Computed values

- NbRuB (space group Pmma): r2SCAN meta-GGA mean atomic volume 12.2 Å^3/atom
- cubic Co2TaIn (space group Fm-3m, cubic): r2SCAN meta-GGA mean atomic volume 14.3 Å^3/atom
- 4H-SiC with aluminum doping of 10^19.1 cm⁻³ for a growth temperature of 1800 °C and an anion share of 0.8: r2SCAN (remark: in holes, at the solubility limit) log10 of the doping limit per cubic centimeter 19.90
- LiSbTeO6 (space group P312): optB86b-vdW mean atomic volume 12.9 Å^3/atom
- orthorhombic LiPbF3 (space group Amm2, orthorhombic): HSE06 hybrid DFT computed smallest direct gap 5.64 eV
- tetragonal Lu2Co (space group I4/mcm, tetragonal): r2SCAN meta-GGA ΔE_f -0.08 eV atom⁻¹
- Zr2Ru3Sb2 (space group R3m), no spin: r2SCAN+rVV10 mean atomic volume 18.2 Å^3/atom
- monoclinic Tl4Al2O5 (space group C2, monoclinic): HSE06 hybrid DFT mean atomic volume 18.6 Å^3/atom